DFT results

## Ru2SrBaO6 [Imm2]
MS-PBEl results
net magnetic moment μ: 0.40 μ_B/atom

## Pb3NiN2O [P4/mmm]
TM results
net magnetic moment μ: 0.13 μ_B/atom

## AlMn16Ge12 [Cm]
PBE results
net magnetic moment μ: 0.67 μ_B/atom

## Ga2Co2Se5 [P-3m1]
rVV10 results
net magnetic moment μ: 0.22 μ_B/atom

## NiPt [Pmmn], +2% strain applied along the [001] axis
optPBE-vdW results
net magnetic moment μ: 0.54 μ_B/atom
observed: unstrained NiPt (disordered, Fm-3m): saturation moment per atom = 0.25 μB (disordered, vibrating sample magnetometer)

## Pt2VSSe5 [P3m1], at the lattice parameters of TaPt2SSe5
r2SCAN+rVV10 results
net magnetic moment μ: 0.13 μ_B/atom

## Ru5AgCo4 [P4/mmm], -1% strain applied along the [100] axis
r2SCAN results
remark: doubtful
net magnetic moment μ: 0.73 μ_B/atom

## Mg2Pu [Fd-3m]
r2SCAN results
net magnetic moment μ: 2.10 μ_B/atom

## Fe4CoRh [F-43m]
r2SCAN results
net magnetic moment μ: 2.34 μ_B/atom

## Pd2NpGe2 [I4/mmm]
HISS results
remark: doubtful: it relaxed to a cell whose proportions differ from the given one's by over 8%
net magnetic moment μ: 0.87 μ_B/atom

## CrPd2Te4 [C2/m], ↑↑↓↓
r2SCAN results
net magnetic moment μ: 0.00 μ_B/atom

## InMn5 [Cmmm], [010] axis strained by +2%, remaining dimensions unchanged
r2SCAN results
remark: doubtful: it relaxed to a cell whose proportions differ from the given one's by over 8%
net magnetic moment μ: 3.13 μ_B/atom

## MnZn2Al6 [P-62c]
r2SCAN results
net magnetic moment μ: 0.28 μ_B/atom

## Fe2V [Fd-3m]
LDA (VWN) results
remark: doubtful
net magnetic moment μ: 0.30 μ_B/atom

## NiO [Fm-3m], +0.8% isotropic strain within the (001) plane
LDA results
remark: not the ground state
net magnetic moment μ: 0.00 μ_B/atom

## WVS3Se [P3m1]
r2SCAN+D3(BJ) results
net magnetic moment μ: 0.16 μ_B/atom

## PbFe4As10O22 [P-1], -0.5% biaxial strain in the (001) plane
r2SCAN+rVV10 results
remark: not the ground state
net magnetic moment μ: 0.54 μ_B/atom

## Heusler AlCo2Ti [Fm-3m], +3% strain applied along the [001] axis
PBEsol results
net magnetic moment μ: 0.21 μ_B/atom
observed: unstrained AlCo2Ti (L2_1 Heusler, Fm-3m): saturation moment per atom = 0.185 μB

## GaRuU [P-62m], +1.5% strain applied along the [0001] axis
r2SCAN results
net magnetic moment μ: 0.66 μ_B/atom

## MnNi3Fe4 [Pmmm]
r2SCAN results
net magnetic moment μ: 2.14 μ_B/atom

## CrCdKBr6 [P312], -0.5% isotropic strain within the (0001) plane
DD-PBE0 results
net magnetic moment μ: 0.33 μ_B/atom

## PuSe2 [P4/nmm], +0.5% isotropic strain within the (001) plane
LDA results
net magnetic moment μ: 1.64 μ_B/atom

## DySnO [P4/nmm]
r2SCAN results
remark: not the ground state
net magnetic moment μ: 1.64 μ_B/atom

## PtNi4 [I4/m], +2.4% biaxial strain in the (001) plane
BLYP results
net magnetic moment μ: 0.56 μ_B/atom

## TiMnO3 [R3c], -0.8% biaxial strain in the (0001) plane
PBEsol results
net magnetic moment μ: 0.00 μ_B/atom

## CrTeBr [C2/m]
HSE06 results
net magnetic moment μ: 1.00 μ_B/atom

## Pd9Cr2Ti [P4/mmm]
optPBE-vdW results
net magnetic moment μ: 0.48 μ_B/atom

## SnHfReS6 [P3m1]
rMS-RPBEl results
net magnetic moment μ: 0.10 μ_B/atom

## Li2ReI6 [P-31m]
r2SCAN results
remark: not the ground state
net magnetic moment μ: 0.33 μ_B/atom

## Cr2Ti2HfN5 [R-3m]
r2SCAN results
remark: not the ground state
net magnetic moment μ: 0.50 μ_B/atom

## UCu2P2O10 [C2/m], +3% biaxial strain in the (010) plane, other dimensions held
HSE06 results
net magnetic moment μ: 0.00 μ_B/atom

## Pu3Al [P4mm]
PBEsol+U results
net magnetic moment μ: 0.00 μ_B/atom